DFT results

MnP-type nickel monosilicide, (001) plane strained biaxially by +3% by PBE -> distance from Si to its farthest first-shell neighbor 2.751 Å, strain perpendicular to the (001) plane -2.786 %
GeNi2Si [P2_1/m], uniaxially strained by -2% along [010] by PBE -> distance from Si to its farthest first-shell neighbor 2.403 Å, ⟨ε⊥⟩ 0.850 %